UB3C3 in Pm-3n; DFT (r2SCAN); density: 8.81 g/cc; ΔE vs. competing phases: 389 meV/atom; cohesive energy: 6.65 eV per atom; DOS at E_F: 0.04 per eV per atom
TlMgCl3 in Pm-3m; hybrid DFT (HSE06); calculated minimum direct band gap: 5.37 eV
CrB-type vanadium monoboride in Cmcm; DFT (r2SCAN); density: 5.72 g/cc; cohesive energy: 6.35 eV per atom; DOS at E_F: 0.28 per eV per atom; vs experiment: density 5.44 g/cm³ (CrB type, pycnometry)
chromium dioxide (CrO2) in I-42d; hybrid DFT (HSE06); calculated minimum direct band gap: 1.14 eV
rubidium lead bromide (Rb4PbBr6) in R-3c; r2SCAN+rVV10; formation enthalpy: -1.8 eV per atom
Li3V2O5 in C2/m; r2SCAN+U; formation enthalpy: -2.5 eV per atom
Fe2HF7 in I4_1md; r2SCAN+U; formation enthalpy: -2.4 eV per atom
lithium aluminum carbide (LiAlC) in Pnma, compare: mixture; DFT-LDA; volume in the local-density approximation: 9.65 Å3/atom; LDA formation energy: -0.213 eV per atom